Calculated properties

crystal & symmetry & case & measured & functional & remark & result \\
\hline
CaGaNbOs & F-43m & - & - & PBEsol & doubtful & mean high-frequency relative permittivity 32.51; zero-frequency electronic refractive index (directional average) 5.702 \\
Al4GaInP2Sb4 & Cm & - & - & GAM & doubtful & mean high-frequency relative permittivity 12.36; zero-frequency electronic refractive index (directional average) 3.516 \\
BrCl3N4Th4 & I4mm & - & - & EV93 & - & mean high-frequency relative permittivity 5.653; zero-frequency electronic refractive index (directional average) 2.377; optical anisotropy Δn (ne − no) -0.209 \\
CdGa2Se4 & P-42m & on the lattice of CdGa2S4 & unstrained CdGa2Se4 (I-4): electronic permittivity = 6.2 (along c) & HLE16 & - & mean high-frequency relative permittivity 5.825; zero-frequency electronic refractive index (directional average) 2.414; optical anisotropy Δn (ne − no) -0.055 \\
O3SnSr & C2/m & constrained to the CaSnO3 lattice & - & r²SCAN+D3(BJ) & - & mean high-frequency relative permittivity 3.628; zero-frequency electronic refractive index (directional average) 1.905 \\
In4GaAlP6 & P3m1 & - & - & PBEsol & doubtful & mean high-frequency relative permittivity 10.36; lattice thermal conductivity (κxx + κyy + κzz)/3 at 300 K 28.13 W m-1 K-1; κL perpendicular to c at 300 K 31.69 W m-1 K-1; κL,c(300 K) 21.02 W m-1 K-1; average lattice thermal conductivity of the isotopically pure crystal at 300 K 28.36 W m-1 K-1; zero-frequency electronic refractive index (directional average) 3.218 \\
AsP6Sb & R3 & - & - & r2SCAN & doubtful & mean high-frequency relative permittivity 16.40; zero-frequency electronic refractive index (directional average) 4.050 \\
BrCs2IO8 & I-4m2 & +0.5% equibiaxial strain in (001) & - & HLE16 & - & mean high-frequency relative permittivity 2.160; zero-frequency electronic refractive index (directional average) 1.470; optical anisotropy Δn (ne − no) -0.009 \\
BaN2Zr & P4/nmm & pressurized to 12 GPa & - & PBEsol & doubtful & mean high-frequency relative permittivity 8.861; zero-frequency electronic refractive index (directional average) 2.977 \\
Ba2BiO6Sc & R-3 & - & - & LDA & - & mean high-frequency relative permittivity 5.168; zero-frequency electronic refractive index (directional average) 2.273 \\
BaCaScNbO6 & F-43m & - & - & AK13 & - & mean high-frequency relative permittivity 4.605; zero-frequency electronic refractive index (directional average) 2.146; optical anisotropy Δn (ne − no) 0.000 \\
AlNaTe2 & I4/mcm & - & - & r2SCAN & - & mean high-frequency relative permittivity 6.437; zero-frequency electronic refractive index (directional average) 2.537 \\
BiInNa2Se4 & P2/m & - & - & PBEsol & doubtful & mean high-frequency relative permittivity 9.267; zero-frequency electronic refractive index (directional average) 3.044 \\
Cd2S3Se2Zn3 & Imm2 & +1% equibiaxial strain in (010) & - & PBEsol & doubtful & mean high-frequency relative permittivity 6.854; zero-frequency electronic refractive index (directional average) 2.618 \\
Cd2MgTe3 & Cmc21 & -1.5% [001] uniaxial strain & - & PBEsol & doubtful & mean high-frequency relative permittivity 7.295; zero-frequency electronic refractive index (directional average) 2.701 \\
Sr2CaSnTe2Se2 & P2/m & +1.2% shear strain between [001] and [010] & - & PBEsol & - & mean high-frequency relative permittivity 7.933; zero-frequency electronic refractive index (directional average) 2.817 \\
Ga2SeSi & I-42d & - & - & r2SCAN & - & mean high-frequency relative permittivity 11.05; zero-frequency electronic refractive index (directional average) 3.324 \\
CaS2Sn2SrTe2 & P2/m & - & - & PBEsol & doubtful & mean high-frequency relative permittivity 10.41; zero-frequency electronic refractive index (directional average) 3.227 \\
Ba3GeS3O2 & Cmm2 & - & - & r²SCAN+D3(BJ) & - & mean high-frequency relative permittivity 4.137; zero-frequency electronic refractive index (directional average) 2.034 \\
Rb2ZrClI3Br2 & Cm & +2% uniaxial strain along [001] & - & r²SCAN+D3(BJ) & - & mean high-frequency relative permittivity 3.423; zero-frequency electronic refractive index (directional average) 1.850 \\
GaInS2 & P21/m & - & - & PBEsol & doubtful & mean high-frequency relative permittivity 8.103; zero-frequency electronic refractive index (directional average) 2.847 \\
Li2PbS3 & Imm2 & - & - & PBEsol & doubtful & mean high-frequency relative permittivity 6.551; lattice thermal conductivity (κxx + κyy + κzz)/3 at 300 K 5.962 W m-1 K-1; average lattice thermal conductivity of the isotopically pure crystal at 300 K 6.015 W m-1 K-1; zero-frequency electronic refractive index (directional average) 2.559 \\
LiNbO3-type ZnGeO3 & R3c & +2% uniaxial strain along [11-20] & - & r²SCAN+D3(BJ) & - & mean high-frequency relative permittivity 4.340; zero-frequency electronic refractive index (directional average) 2.083 \\
Cs4Si2As3P & Cm & - & - & r2SCAN & - & mean high-frequency relative permittivity 5.402; zero-frequency electronic refractive index (directional average) 2.324 \\
Cl2FrK & R-3m & - & - & r²SCAN+D3(BJ) & - & mean high-frequency relative permittivity 2.413; zero-frequency electronic refractive index (directional average) 1.554; optical anisotropy Δn (ne − no) 0.008 \\
O4SiZn2 & I-42m & - & O4SiZn2 (rhombohedral, R-3): size of the birefringence = 0.02; O4SiZn2 (willemite, R-3): refractive index = 1.691 (at 589 nm) & PBEsol+D3(BJ) & - & mean high-frequency relative permittivity 3.237; zero-frequency electronic refractive index (directional average) 1.799; optical anisotropy Δn (ne − no) -0.009 \\
CsKLi4Rb2Te4 & I4mm & - & - & PBEsol & - & mean high-frequency relative permittivity 4.671; zero-frequency electronic refractive index (directional average) 2.161; optical anisotropy Δn (ne − no) -0.088 \\
BaInAlTe4 & P4/nbm & - & - & PBEsol & doubtful & mean high-frequency relative permittivity 8.367; zero-frequency electronic refractive index (directional average) 2.893 \\
Cd2PbSe4Zn & I-42m & - & - & PBEsol & - & mean high-frequency relative permittivity 7.868; zero-frequency electronic refractive index (directional average) 2.805 \\
half-Heusler BiHfRh & - & constrained to the HfRhSb lattice & - & r2SCAN & doubtful & mean high-frequency relative permittivity 16.70; zero-frequency electronic refractive index (directional average) 4.086 \\
shirokshinite (F2KMg2NaO10Si4) & - & - & - & r²SCAN+D3(BJ) & - & mean high-frequency relative permittivity 2.368; zero-frequency electronic refractive index (directional average) 1.539 \\
AsCa2MgP & Cmc21 & - & - & r2SCAN & - & mean high-frequency relative permittivity 7.419; zero-frequency electronic refractive index (directional average) 2.724 \\